Computed values

Within DFT-r2SCAN, In6As3SbP2(10-10) (P31m, no. 157) (19.3 Å thick film) is found to have an electron affinity (EA) of 4.21 eV.